First-principles data

| formula | symmetry | case | method | remark | result |
|---|---|---|---|---|---|
| Al₃Sc₂Zn | Fmmm | - | DFT (r2SCAN) | - | real part ε1 of the complex permittivity for 633 nm light 0.93; imaginary part of the dielectric constant at a wavelength of 633 nm 19 |
| BaPd₂Sn₅ | Immm | - | DFT (r2SCAN) | - | ratio of absorption cross-section to particle volume for a small sphere suspended in water at wavelengths of 400 to 700 nm 18 μm²/μm³; ratio of absorption cross-section to particle volume for a small sphere suspended in water at wavelengths of 700 to 1350 nm 3.7 μm²/μm³ |
| Sr12Ti8O27 | P-1 | - | r2SCAN+U | - | net magnetic moment μ 0.00 μ_B/atom |
| Hf₅NiSb₃ | P6₃/mcm | - | DFT (r2SCAN) | - | DOS at EF with SOC 0.57 per eV per atom |
| CrLaO₆Se | P3̄1c | - | r2SCAN+U | - | nearest-neighbour Se–O distance 1.81 angstrom; nearest-neighbour Cr–O distance 1.97 angstrom; nearest-neighbour La–O distance 2.44 angstrom |
| F₉K₃Mg₂Ni | P3̄m1 | - | r2SCAN+U | - | electron effective mass in the ab plane 18 m_e |
| La₄Zn | I4/mmm | - | DFT (r2SCAN) | - | incompressibility 32 GPa |
| Mg₂NiSc | I4/mmm | - | DFT (r2SCAN) | - | interband ε2 at 0.5 eV 124; interband ε2 at 0.75 eV 46; interband ε2 at 1 eV 18; interband ε2 at 1.25 eV 10; interband ε2 at 1.5 eV 9.1; interband ε2 at 2 eV 12 |
| CSbTi₆ | R3̄ | - | DFT (r2SCAN) | - | shear modulus 78.3 GPa; Young's modulus 196 GPa; Poisson's ratio (μ) 0.25; mass density 5.38 g/cm3; modulus of hydrostatic compression 133 GPa; universal anisotropy index (5G_V/GR + KV/KR − 6) 0.05 |
| Ba₂CuGa₄Ge₃ | P4̄m2 | - | DFT (r2SCAN) | - | mass density 6.26 g/cm3 |
| Ba₂Cu₂Te₅Th | C2/m | - | r2SCAN+rVV10 shifted to the HSE06 gap | - | refractive index at 589 nm nearly parallel to a* 3.22; RI at 589 nm (along b) 3.55; index of refraction at 589 nm for light polarized 9° from the c-axis 3.69 |
| N₆Ti₄Zr | Cmcm | - | DFT (r2SCAN) | - | CIE 1976 lightness 59; CIE a* -6; colour coordinate b* -11; C* (CIELAB color) 13 |
| Y2Ni2Al | C2/c | - | DFT (r2SCAN) | - | maximum ρλ over the transport axes 21.0 ×10⁻¹⁶ Ω m² |
| Au | R-3m | - | DFT (r2SCAN) | - | maximum ρλ over the transport axes 9.58 ×10⁻¹⁶ Ω m² |
| C14H24FeKN8 | I4/m | - | r2SCAN+rVV10 | - | calculated electronic band gap 0.95 eV |
| LaScZn₄ | P6/mmm | - | DFT (r2SCAN) | - | principal EFG component Vzz at the La site -8.41 ×10²¹ V/m²; (Vxx − Vyy)/Vzz at the La site 0.00; magnitude of CQ(La) 41.9 MHz; highest-frequency La NQR line 8.98 MHz; principal EFG component Vzz at the Sc site 0.17 ×10²¹ V/m²; (Vxx − Vyy)/Vzz at the Sc site 0.00 |
| CoNbTe₅ | Cmcm | - | r2SCAN+rVV10 | - | DOS at EF with SOC 0.41 per eV per atom |
| Cl₄LiPd | P2₁/c | - | r2SCAN+rVV10 | - | volume per atom 20.9 Å³ per atom |
| Rb4KH5 | Immm | - | r2SCAN+rVV10 | - | effective mass of electrons 0.53 m_e |
| Co₅PtS₈ | F4̄3m | - | DFT (r2SCAN) | - | CIE 1976 lightness 72; CIE a* 0.00; colour coordinate b* 2; C* (CIELAB color) 2 |
| Ca₄H₁₀Pu | R3̄m | - | DFT (r2SCAN) | - | R at λ = 450 nm 11 %; R at λ = 550 nm 11 %; R at λ = 633 nm 12 %; R at λ = 650 nm 14 % |
| Cr₃SiW₂ | R3̄m | - | DFT (r2SCAN) | - | average volume of tungsten atoms by Bader partitioning 16.2 Å³; average volume of chromium atoms by Bader partitioning 10.4 Å³; average volume of silicon atoms by Bader partitioning 13.6 Å³ |
| BaCuS₄Sn₂ | Cmcm | 119Sn Mössbauer effect | DFT (r2SCAN) | - | isomer shift (IS) at the Sn site relative to CaSnO₃ or SnO₂ 3.36 mm/s; ΔEQ(Sn) 0.25 mm/s; principal EFG component Vzz at the Sn site -2.96 ×10²¹ V/m²; (Vxx − Vyy)/Vzz at the Sn site 0.46 |
| Sr2NiIrZn6 | R-3m | - | DFT (r2SCAN) | - | avg. Im ε_inter for λ from 800 to 2500 nm 26 |
| Au₄Nb₅Si₄ | I4/m | - | DFT (r2SCAN) | - | n(Nb 4d) per atom summed over filled states 4.4; mean energy of the filled niobium 4d states measured from the Fermi level -2.49 eV; n(Au 5d) per atom summed over filled states 9.6; mean energy of the filled gold 5d states measured from the Fermi level -5.73 eV; n(Si 3p) per atom summed over filled states 3.0; mean energy of the filled silicon 3p states measured from the Fermi level -4.15 eV |
| In₃Mg₂Sr₃ | Immm | - | DFT (r2SCAN) | - | CIE 1976 lightness 82; CIE a* 0.00; colour coordinate b* 3; C* (CIELAB color) 3 |
| Ca₂Cu₃Sn₄Zn | P4̄m2 | - | DFT (r2SCAN) | - | principal EFG component Vzz at the Ca site 1.22 ×10²¹ V/m²; (Vxx − Vyy)/Vzz at the Ca site 0.26; magnitude of CQ(Ca) 1.20 MHz; highest-frequency Ca NQR line 0.256 MHz; principal EFG component Vzz at the Zn site -1.63 ×10²¹ V/m²; (Vxx − Vyy)/Vzz at the Zn site 0.00 |
| In₇SnSr₂ | P4̄m2 | - | DFT (r2SCAN) | elastically unstable | elastic stiffness constant C11 42.2 GPa; elastic stiffness constant C12 50.8 GPa; elastic stiffness constant C13 28.0 GPa; elastic stiffness constant C33 74.4 GPa; elastic stiffness constant C44 17.1 GPa; elastic stiffness constant C66 9.4 GPa |
| Cl₆KSnTi | C2/c | - | r2SCAN+U+rVV10 shifted to the HSE06 gap | - | calculated onset energy in excess of the band gap Eg 0.07 eV; direct-transition absorption onset at α = 10 × 10⁴ cm⁻¹ 3.42 eV; α_dir(589 nm) 0.00 per μm; limiting efficiency of a 0.5-micrometre-thick solar cell based on the direct absorption spectrum 7.1 % |
| Mg₃Pd₄Sn₂ | P3̄m1 | - | DFT (r2SCAN) | - | real part ε1 of the complex permittivity for 633 nm light -3.1; imaginary part of the dielectric constant at a wavelength of 633 nm 3.9 |
| As₂PRbZn₄ | P4/mmm | - | DFT (r2SCAN) | - | principal EFG component Vzz at the P site -0.73 ×10²¹ V/m²; (Vxx − Vyy)/Vzz at the P site 0.00 |
| BiSe₆Tl₃Y₂ | C2/m | - | r2SCAN+rVV10 shifted to the HSE06 gap | - | calculated onset energy in excess of the band gap Eg 1.02 eV; direct-transition absorption onset at α = 10 × 10⁴ cm⁻¹ 2.55 eV; α_dir(589 nm) 0.50 per μm; limiting efficiency of a 0.5-micrometre-thick solar cell based on the direct absorption spectrum 8.9 % |